First-principles data

Task: estimate the harmonic transition-state theory on RPBE//rev-vdW-DF2 result for *CCHN → *CHC + *N on the Al/Ni-terminated NiAl(110) facet.
Answer: log10 of the rate constant of the forward reaction in s⁻¹ at 200 °C 0.0, log10 of the rate constant of the forward reaction in s⁻¹ at 300 °C 2.4, log10 of the rate constant of the forward reaction in s⁻¹ at 400 °C 4.1 and log10 of the site-normalized backward rate constant in s⁻¹ at unit coverages, 300 °C 2.0

Task: estimate the harmonic transition-state theory on rev-vdW-DF2 result for the reaction CH3CH2C(O)CHCCHC* → CH3CH2C(O)CHCCC* + H* on Ir(211) (remark: this method missed its lab check on barriers).
Answer: log10 of the rate constant of the forward reaction in s⁻¹ at 200 °C 4.3, log10 of the rate constant of the forward reaction in s⁻¹ at 300 °C 6.0, log10 of the rate constant of the forward reaction in s⁻¹ at 400 °C 7.2 and log10 of the site-normalized backward rate constant in s⁻¹ at unit coverages, 300 °C 5.7

Q: What does harmonic transition-state theory on RPBE//rev-vdW-DF2 give for cyclo[CH(SiI3)CHCHCHCH]* → Cp(ads) + SiI3* on the Si-terminated (110) surface of Mo3Si?
A: The log10 of the rate constant of the forward reaction in s⁻¹ at 200 °C is 3.2, the log10 of the rate constant of the forward reaction in s⁻¹ at 300 °C is 4.9, the log10 of the rate constant of the forward reaction in s⁻¹ at 400 °C is 6.1, the log10 of the site-normalized backward rate constant in s⁻¹ at unit coverages, 300 °C is -0.3 and the log10 of the reactive sticking coefficient at 300 °C is -9.0.

Q: What does harmonic transition-state theory on r²SCAN+rVV10//rev-vdW-DF2 give for the dissociation of SiCl2OC(CH3)(CHC(CH3)(O))* into acac* and SiCl2* on Si-terminated IrSi(011) (b < a < c setting) (acac: acetylacetonate) (remark: the same calculation in rev-vdW-DF2 missed its lab check on barriers)?
A: The log10 of the rate constant of the forward reaction in s⁻¹ at 200 °C is 4.6, the log10 of the rate constant of the forward reaction in s⁻¹ at 300 °C is 6.1, the log10 of the rate constant of the forward reaction in s⁻¹ at 400 °C is 7.1 and the log10 of the site-normalized backward rate constant in s⁻¹ at unit coverages, 300 °C is 3.4.